transition-state theory on RPBE//r²SCAN+rVV10 predicts that the reaction O-MoCl4* + N2H4 → O-MoCl3(NHNH2)* + HCl (co-reactant's ligand exchange; following O-H* + MoCl5 → O-MoCl4* + HCl; the grafted Mo is bonded to one O of the surface) on hydroxylated α-cristobalite SiO2(101) with 4.9 single silanols per nm² (1.63 nm² supercell) (remark: r2SCAN+rVV10 missed its lab check on barriers; a lower path may exist) has a log10 of the rate in s⁻¹ per unoccupied site for gas-phase reactant at 1 Torr crossing the barrier at 400 °C of -5.3, a log₁₀ of the first-order rate constant for reaction from the adsorbed state, in s⁻¹, at 100 °C of -5.7, a log₁₀ of the first-order rate constant for reaction from the adsorbed state, in s⁻¹, at 200 °C of -1.9, a log₁₀ of the first-order rate constant for reaction from the adsorbed state, in s⁻¹, at 300 °C of 0.5 and a log₁₀ of the first-order rate constant for reaction from the adsorbed state, in s⁻¹, at 400 °C of 2.3.
RPBE gives Ir lattice self-diffusion (remark: the same calculation in r2SCAN missed its lab check) a Q (formation + migration) of 4.07 eV.
one-shot HSE06 on r²SCAN+rVV10 orbitals and geometries gives a Pca2_1 HfO2 (111) slab in vacuum (5 cation layers) (polar axis [001], Cl-substituted surfaces, 1 O per 45 Å² on each face exchanged for 2 Cl apiece) (remark: not checked against measurements; the k-mesh can miss a band edge) an electron affinity of the P+ face measured from the bulk EC of 1.67 eV and an electron affinity from the bulk CBM at the negative polar surface of 3.72 eV.
DFT-r2SCAN predicts that wurtzite AlN with Y on 25% of the cation sites, with the dopants filling whole columns along c (stress-free, Al36Y12N48 cell) (remark: the same calculation in r2SCAN+rVV10 missed its lab check) has an εxx^∞ (x ⊥ c) of 4.98 and an ε∞,∥ of 4.92.
optB88-vdW//rev-vdW-DF2 gives the reaction SiF2N(CH3)2* → N(CH3)2* + SiF2* on Ru/Si-terminated CsCl-type RuSi(110) (remark: the same calculation in rev-vdW-DF2 missed its lab check) a forward activation barrier from the adsorbed reactant of 1.00 eV.
transition-state theory on r²SCAN+rVV10 predicts that the reaction Si-OH + NH3 → Si-NH2 + H2O of one molecule with one Si-OH bond in amorphous SiO2 with one OH group to six Si (modelled as Si36O75H6) (at one 1.61 Å bond picked as typical, with the attacked Si bonded to 4 O, and the leaving O to 1 H and 1 Si at an angle of 123° to the bond) (remark: not checked against measurements; the glass is a bond-switching model; no tunnelling or back reaction) has a log10 of the pre-exponential factor in s⁻¹ at 900 °C, including the zero-point contribution of 12.3.
rev-vdW-DF2 gives atomic oxygen incorporated interstitially just below the Si-terminated (111) facet of NiSi2 (2.0 O nm⁻², minimum-energy site for 2.58 Å ≤ depth ≤ 5.16 Å) (remark: a whole plane shifted sideways, so it may depend on the slab's size) a wavenumber ν̃ of the lowest of three localised oxygen vibrations in a static lattice of 177 cm-1, a middle of the three vibrational frequencies of O (host atoms fixed) of 633 cm-1 and a highest of the three vibrational frequencies of O (host atoms fixed) of 718 cm-1.
r²SCAN+rVV10 predicts that perovskite-type SrSnO3 (epitaxial (001) film, -1% in-plane biaxial strain, P21/m symmetry) (remark: not checked against measurements) has an oxygen character of the valence-band-edge states of 0.95, a relative contribution of O orbitals to the CB edge of 0.48 and a relative contribution of Sn orbitals to the CB edge of 0.47.
r²SCAN+rVV10 gives the reaction HfCp(NMe2)3 → C11H22HfN3* + H* (by C-H scission; HfCp(NMe2)3 = (cyclopentadienyl)tris(dimethylamido)hafnium) at a full inhibitor layer of aniline (bound by aniline → C6H6N* + ½ H2; 2.0 per nm²), less one molecule per cell, on bare tungsten(110) (surface cell area 1.48 nm²) (remark: not checked against measurements; an unconfirmed saddle) a saddle-point energy relative to the isolated reactants of -1.53 eV, a transition-state energy relative to the adsorbed state of 0.71 eV and a transition-state destabilization by the inhibitor (positive if raised), inhibited minus uninhibited surface at their respective best sites of 1.68 eV.
DFT-r2SCAN gives an In atom (neighbours O at 2.05, 2.15, 2.17 and 2.30 Å; H at 1.86 Å; nearest metal Zn at 3.42 Å; 1.86 Å from the defect) at an O vacancy holding one H (charge +1; as H on metal; the missing O was bonded to 2 In and 1 Ga; nearest metals In at 2.0 Å, In at 2.2 Å, Ga at 2.9 Å, In at 3.3 Å and In at 3.9 Å) in amorphous In-Ga-Zn-O (In:Ga:Zn = 4:1:1) (remark: such values missed their lab check, which had only other elements; a learned potential made the glass; includes a lasting rearrangement of the glass) a ¹¹⁵In quadrupolar coupling constant C_Q of -253 MHz and an asymmetry parameter η of the electric field gradient tensor of 0.64.
LAK on r²SCAN geometries gives an O atom (bonded to 3 Ga; 2.90 Å from the defect) at an O vacancy (charge +2; the missing O was bonded to 2 Ga and 1 Zn; nearest metals Zn at 2.1 Å, Ga at 2.7 Å, Ga at 2.9 Å, Ga at 3.3 Å and Ga at 3.3 Å) in amorphous In-Ga-Zn oxide (In:Ga:Zn = 1:2:1) (remark: such values missed their lab check; a learned potential made the glass; includes a lasting rearrangement of the glass) a ¹⁷O NMR quadrupolar coupling parameter C_Q of 4.24 MHz.
PBE0-D3(BJ)//ωB97X-D3(BJ) predicts that the gas-phase dissociative ionization e⁻ + 4-MeOC6H4NH2 → C6H6NO (SMILES Nc1ccc([O])cc1) + CH3⁺ + 2 e⁻ (parent molecule: 4-methoxyaniline) has a thermochemical threshold at 0 K of 12.29 eV.
rev-vdW-DF2//r²SCAN+rVV10 gives the reaction H* + H* → H2(g) (recombinative desorption) with one atom from each of two neighbouring top atoms that aren't dimerised (GeH-H and GeH-H) on H-passivated Ge(001)-(2×1) with −3.0% biaxial in-plane strain (2.41 nm² supercell) (remark: r2SCAN+rVV10 missed its lab check on barriers; a lower path may exist) an activation barrier of 1.88 eV and a reverse barrier from the adsorbed products of 2.04 eV.
optB88-vdW//r²SCAN+rVV10 predicts that RuO4 adsorbed on a full inhibitor layer of ethanethiol (bound by EtSH → C2H5S* + ½ H2; 5.0 per nm²), less one molecule per cell, on clean TiN(100) surface (surface cell area 1.78 nm²) (remark: not checked against measurements) has an energy of molecular adsorption, with negative values meaning bound of -6.02 eV.
CCSD(T)//ωB97X-D3(BJ) gives gaseous ReBr2 (name: rhenium dibromide) (remark: not checked against measurements) a vertical ionisation energy (VIE) of 9.05 eV, an adiabatic ionization energy (AIE) of 8.79 eV, a vertical first electron affinity of 2.28 eV, an electron affinity (adiabatic) of 2.30 eV and a vertical electron detachment energy of the anion of 2.31 eV.
transition-state theory on r²SCAN+rVV10 predicts that a single Ir adatom on one layer of pseudomorphic Ir on Cu(111) (remark: not checked against measurements; the adatom is partly embedded, or the surface buckles under it; the added element's arrangement is assumed; the prefactor is assumed, and may be tenfold off) has an atomic exchange rate per path, adatom with surface atom, at 25 °C of 11 s⁻¹, an atomic exchange rate per path, adatom with surface atom, at 100 °C of 3100 s⁻¹, an atomic exchange rate per path, adatom with surface atom, at 250 °C of 2.2e+06 s⁻¹ and an atomic exchange rate per path, adatom with surface atom, at 400 °C of 8.6e+07 s⁻¹.